Computed values

## reduced-density amorphous InGaZnO₄ (ρ = 5.24 g cm⁻³), Zn atom (neighbours O at 1.87, 1.91 and 1.99 Å; H at 1.74 Å; nearest metal Ga at 2.84 Å; 1.74 Å from the defect) at interstitial H (charge 0; as H on metal; nearest metals Zn at 1.7 Å, Zn at 1.8 Å, In at 3.0 Å, Zn at 3.1 Å and Ga at 3.5 Å)
HSE06 on r²SCAN geometries results
remark: a learned potential made the glass; the structure isn't a minimum in HSE06; this form is never the stable one in HSE06
s-orbital spin population in the atom's PAW sphere: -0.002 electrons
l = 1 projected spin population in the atom's PAW augmentation sphere: 0.036 electrons
net spin of d character in the atom's projector augmented-wave sphere: 0.051 electrons